Computed values

- Ag$_{2}$MgS$_{4}$Si in I$\bar{4}$2m: HSE06 (on a learned potential's structures, which DFT didn't relax again where its forces were small, with any size correction from that potential's own relaxations, and in HSE06's lattice) V_Ag diffusion barrier E$_{mig}$ for transport in all three directions at the HSE06 level 1.419 eV